Simulation summary

We ran LAK on r²SCAN geometries on a Zn atom (bonded to 4 O; to 5 O without the defect; 2.44 Å from the defect) at an O vacancy (charge +2; the missing O was bonded to 1 Ga and 3 Zn; nearest metals Zn at 2.0 Å, Zn at 2.4 Å, Zn at 2.6 Å, Ga at 2.6 Å and Zn at 3.0 Å) in amorphous Ga-Zn-O with Ga:Zn = 1:5 (remark: such values missed their lab check; a learned potential made the glass) and found that its quadrupole coupling C_Q of ⁶⁷Zn is 29.3 MHz.